First-principles data

Formula & Space group & Method & Remark & Electron effective mass [m_e] \\
\hline
Na2InScS4 & P-3m1 & r2SCAN-L & - & 0.77 \\
Ca$_{3}$WO$_{6}$ & C2/m & r²SCAN & doubtful & 1.19 \\
In$_{2}$Ga$_{4}$P$_{3}$As$_{3}$ & P3m1 & HSE06 & - & 0.08 \\
LiBaSeH & P4/nmm & r2SCAN+D4 & - & 0.41 \\
CsAlSe$_{3}$ & Cc & AM05 & - & 1.28 \\
Ca3W2O9 & R-3m & r²SCAN & - & 0.68 \\
Li$_{2}$ZrCl$_{6}$ & R$\bar{3}$ & SG4 & doubtful & 3.06 \\
La4Te3SeCl4 & Fmm2 & r²SCAN & - & 1.34 \\
KHCl$_{2}$ & C2/c & GGA-PBEsol & - & 0.46 \\
LiAlC2O6 & R-3 & mBJ & - & 1.44 \\
BaMnZnF$_{6}$ & P312 & rMS-RPBEl & - & 0.57 \\
TlGaCl$_{6}$ & R$\bar{3}$ & GGA-PBEsol & - & 0.40 \\
Be$_{2}$Cd$_{2}$HgTe$_{5}$ & R3m & TASK & - & 0.16 \\
YCuSnS3 & Ama2 & BEEF-vdW & doubtful & 1.01 \\
CsRb$_{5}$Au$_{2}$C$_{8}$N$_{8}$ & P1 & HSE06 & - & 1.25 \\
Pb$_{2}$MgSnTe$_{4}$ & R3m & HSE06 & - & 0.15 \\